First-principles data

| compound | symmetry | case | method | ER of the wire-grid polarizer (WGP) at 233 nm [dB] | wire-grid polarizer transmittance at 233 nm [%] |
|---|---|---|---|---|---|
| tetragonal copper chromite | I41/amd | gap: HSE06, wavelength: 233, period: 94, width: 28, height: 141 | Meep, on r2SCAN+U with the gap of HSE06 | 9.0 | 73 |